According to HSE06, Cs2SrCaBr6 (Fm-3m) has a lowest zone-centre optic mode frequency (negative when imaginary) of -27.07 cm⁻¹. At the PBEsol+SOC level, Gd₂Si₂O₇ (C2/m) shows a maximum local spin moment of 6.742 μB and a largest orbital moment magnitude on any atom of 0.015 μB. According to PBEsol, RaSr2Se3 (P-3m1) (-1% biaxial strain in the (11-20) plane) has a mean atomic volume of 32 Å3/atom. At the PET-OMat-S (machine-learned potential) level, HfTi2GeC4 (P3m1) shows a mean atomic volume of 14 Å3/atom. According to r2SCAN, NiCrF₆ (R3̄) (remark: not the ground state) has a mean atomic volume of 11 Å3/atom. At the HSE06 level, Sr2GaTaO6 (C2/m) shows a theoretical min. direct gap of 5.684 eV. According to mBEEF, CaS2 (C2/c) (remark: doubtful) has a hole conductivity effective mass (directional harmonic mean) of 1.207 m₀. At the r2SCAN level, Fe₃Co₄Ge (P4/mmm) (P = 2 GPa) shows a lowest zone-centre optic mode frequency (negative when imaginary) of 161.4 cm⁻¹.